According to optB88-vdW//rev-vdW-DF2, the reaction Ti(CH3)* → Ti* + CH3* on Si-terminated C54-TiSi2(111) (remark: the same calculation in rev-vdW-DF2 missed its lab check) has an energy barrier for the surface reaction from the adsorbed initial state of 0.37 eV.

According to RPBE, pseudomorphic Co on Pd(100) (remark: the same calculation in r2SCAN+rVV10 missed its lab check on wetting; the slab's magnetism may be an artefact) has a layer-resolved formation energy per atom, ML 2, relative to unstrained bulk metal of -0.04 eV, a layer-resolved formation energy per atom, ML 3, relative to unstrained bulk metal of 0.15 eV and a subsurface burial energy of the first monolayer, per atom (negative if burial is favored) of -0.61 eV.

At the DFT (r2SCAN) level, H_i-V_Hf in HfZrO4 (Pc) (polar o-phase, (001) planes stacked Hf/Zr/Hf/Zr, q = -3) shows a Bader charge of one O atom 1.5 Å from the defect center of -1.37 e, a Bader charge of one O atom 2.2 Å from the defect center of -1.26 e, an average Bader charge of 3 O atoms 2.5 Å from the defect center of -1.27 e, a Bader charge of one O atom 2.8 Å from the defect center of -1.30 e, a Bader charge of one O atom 2.9 Å from the defect center of -1.28 e and a Bader charge of one O atom 3.1 Å from the defect center of -1.32 e.

At the DFT (r2SCAN) level, LiNbO3 (R3c) (LiNbO3-type structure, in biaxial tension in (0001), equal strains in the plane, free along its normal) (remark: past the first instability in r2SCAN) shows a strain energy at 6% biaxial strain of 44.3 meV/atom, a strain energy at 8% biaxial strain of 74.1 meV/atom, a strain energy at 8.5% biaxial strain of 82.2 meV/atom, a strain energy at 9% biaxial strain of 90.4 meV/atom, a strain energy at 10% biaxial strain of 107.1 meV/atom and a strain energy at 12% biaxial strain of 140.8 meV/atom.